Crystal	Symmetry	Method	Average volume per atom [Å^3/atom]
monoclinic TaTiVSnS8	P2/m	r²SCAN+D3(BJ)	20.2